DFT results

| Formula | Symmetry | Functional | Magnetic moment per atom [μ_B/atom] |
|---|---|---|---|
| Mn3FeSi4 | R3 | DFT-r2SCAN | 0.90 |